DFT results

GAM gives LaYCu2O4 in P-3m1 an E$_{form}$ of -2.1 eV per atom.

r²SCAN predicts that rhombohedral PbZr$_2$B in R$\bar{3}$m has an E$_{form}$ of -0.6 eV per atom.

r²SCAN gives monoclinic Ga$_2$MgSrBaP$_4$ in Cm an E$_{form}$ of -0.9 eV per atom.

HSE predicts that tetragonal Cu$_4$Zr$_6$TiY in I4mm has an E$_{form}$ of -0.1 eV per atom.

HSE gives orthorhombic Sr$_2$Cs$_4$Cl$_4$IBr$_3$ in Amm2 (remark: doubtful: it includes the strain energy of another functional's geometry) an E$_{form}$ of -2.2 eV per atom.

GGA-PBEsol predicts that orthorhombic ordered SrS$_{0.2}$Se$_{0.8}$ in Immm has an E$_{form}$ of -2.1 eV per atom.

DFT-LDA gives tetragonal ordered Ba$_{0.5}$Sr$_{0.5}$O in P4/mmm an E$_{form}$ of -3.0 eV per atom.

MS-B86bl gives tetragonal SiC (silicon carbide) in P$\bar{4}$m2 an E$_{form}$ of 0.6 eV per atom. Measurements on SiC (phase not stated) find a formation enthalpy of -65.3 kJ/mol (298 K).

BEEF-vdW gives tetragonal LiAg$_2$SbTe$_4$ in I$\bar{4}$2m an E$_{form}$ of -0.2 eV per atom.

GGA-PBEsol predicts that rhombohedral Al$_2$Sc$_2$YN$_5$ in R3m has an E$_{form}$ of -1.6 eV per atom.

PBEsol+D3 gives monoclinic C$_6$H$_4$Br$_2$O$_2$Se in Pc (remark: doubtful: it includes the strain energy of another functional's geometry) an E$_{form}$ of -0.1 eV per atom.

SCAN predicts that orthorhombic IrAsTe in Pmn2$_1$ (remark: doubtful: it includes the strain energy of another functional's geometry) has an E$_{form}$ of -0.6 eV per atom.

SOGGA predicts that InB3P4 in P3m1 (remark: doubtful: it includes the strain energy of another functional's geometry) has an E$_{form}$ of -0.1 eV per atom.

GGA-PBEsol gives orthorhombic Bi$_2$NiCu$_3$Au$_2$ in Amm2 an E$_{form}$ of 0.1 eV per atom.

r²SCAN gives tetragonal SnGe$_4$Se$_3$Te$_2$ in I4mm an E$_{form}$ of -0.1 eV per atom.

HSE gives Hg2Sn2AsSb3 in Amm2 (remark: doubtful: it includes the strain energy of another functional's geometry) an E$_{form}$ of 0.0 eV per atom.

LAK gives orthorhombic Hg$_3$STe$_2$ in Imm2 an E$_{form}$ of 0.0 eV per atom.

r2SCAN+D3(BJ) gives CuAsSe4 in C2/m an E$_{form}$ of 0.0 eV per atom.

SCAN predicts that rhombohedral AuIrBa$_2$ in R3m (remark: doubtful: it includes the strain energy of another functional's geometry) has an E$_{form}$ of -0.4 eV per atom.

OFR2 predicts that rhombohedral Co$_2$La$_2$Ge in R$\bar{3}$m (remark: doubtful: it includes the strain energy of another functional's geometry) has an E$_{form}$ of -0.3 eV per atom.

GGA-PBEsol predicts that Pt10AlGaAs2 in I4/mmm has an E$_{form}$ of -0.4 eV per atom.

HSE predicts that orthorhombic MoNbHf$_4$N$_6$ in Amm2 has an E$_{form}$ of -1.4 eV per atom.

PET-OMat-S (machine-learned potential) predicts that PbSnZnSe3 in P3m1 (remark: doubtful: it relaxed to a cell whose proportions differ from the given one's by over 8%) has an E$_{form}$ of -0.5 eV per atom.

TPSS predicts that Hf2PdSb3 in P-4m2 has an E$_{form}$ of -0.5 eV per atom.